| crystal | symmetry | system | method | computed smallest direct gap [eV] |
|---|---|---|---|---|
| ZrSiO4 | P-4m2, no. 115 | - | PBE | 2.532 |
| CuSe2NbO7 | Cmcm, no. 63 | - | B3LYP | 1.689 |
| KYBiTaO6 | P4mm, no. 99 | - | PBE | 2.235 |
| Na6Cl5I | Cmmm | +1% biaxial strain in the (001) plane | HSE06@PBE | 5.643 |